Computed values

CaSiTeO₆ (P312)
functional: PBEsol
C33: 140.6 GPa
C44: 49.71 GPa
Voigt-Reuss-Hill Poisson ratio ν_VRH: 0.271
vL (polycrystal): 6.818 km/s
polycrystalline transverse sound velocity: 3.820 km/s
Debye temperature from elastic wave velocities: 555.4 K

AlIn₂YN₄ (I4̄)
functional: PBEsol
C33: 184.0 GPa
C44: 68.41 GPa
Voigt-Reuss-Hill Poisson ratio ν_VRH: 0.346
vL (polycrystal): 6.029 km/s
polycrystalline transverse sound velocity: 2.925 km/s
Debye temperature from elastic wave velocities: 400.6 K

Al₂MoTi₃ (P3̄m1)
functional: PBEsol
C33: 275.5 GPa
C44: 67.03 GPa
direction-averaged ωp: 1.593 eV
bare in-plane plasma frequency ωp,ab: 1.633 eV
Drude plasma frequency for light polarized along c: 1.511 eV
product of resistivity and electron mean free path, averaged over directions: 40.40 10⁻¹⁶ Ω m²

SnZrHfS₆ (P312)
functional: rVV10
C33: 36.76 GPa
C44: 8.27 GPa
Voigt-Reuss-Hill Poisson ratio ν_VRH: 0.269

V₂WC₂Si (P6₃/mmc)
functional: HSE06
C33: 313.3 GPa
C44: 180.6 GPa
Voigt-Reuss-Hill Poisson ratio ν_VRH: 0.294
vL (polycrystal): 7.043 km/s
polycrystalline transverse sound velocity: 3.805 km/s
Debye temperature from elastic wave velocities: 571.1 K

Zn₃LaSi (I4mm)
functional: PBEsol
C33: 134.2 GPa
C44: 74.99 GPa
direction-averaged ωp: 3.738 eV
bare in-plane plasma frequency ωp,ab: 4.168 eV
Drude plasma frequency for light polarized along c: 2.677 eV
product of resistivity and electron mean free path, averaged over directions: 21.80 10⁻¹⁶ Ω m²

SnHfSe₂Te₂ (P3m1)
functional: rVV10
C33: 33.89 GPa
C44: 6.41 GPa
Voigt-Reuss-Hill Poisson ratio ν_VRH: 0.317

RbClF (I4/mmm)
functional: PBEsol
C33: 60.59 GPa
C44: 4.56 GPa
Voigt-Reuss-Hill Poisson ratio ν_VRH: 0.316
vL (polycrystal): 3.260 km/s
polycrystalline transverse sound velocity: 1.691 km/s
Debye temperature from elastic wave velocities: 194.6 K

NiMo₂ (I4/mcm)
functional: PBEsol
C33: 404.6 GPa
C44: 118.0 GPa
Voigt-Reuss-Hill Poisson ratio ν_VRH: 0.335
vL (polycrystal): 6.335 km/s
polycrystalline transverse sound velocity: 3.156 km/s
Debye temperature from elastic wave velocities: 440.3 K

HfTi₃CN₃ (P4/mmm)
functional: PBEsol
C33: 551.5 GPa
C44: 171.6 GPa
Voigt-Reuss-Hill Poisson ratio ν_VRH: 0.218
vL (polycrystal): 8.371 km/s
polycrystalline transverse sound velocity: 5.026 km/s
Debye temperature from elastic wave velocities: 766.4 K

Ti3SSe3Te2 (P3m1)
functional: rVV10
C33: 43.77 GPa
C44: 12.02 GPa
Voigt-Reuss-Hill Poisson ratio ν_VRH: 0.257

B₅N₄As (I4̄m2)
functional: PBEsol
C33: 559.2 GPa
C44: 296.3 GPa
Voigt-Reuss-Hill Poisson ratio ν_VRH: 0.193
Vickers hardness predicted by an empirical model: 35.18 GPa
vL (polycrystal): 11.94 km/s
polycrystalline transverse sound velocity: 7.364 km/s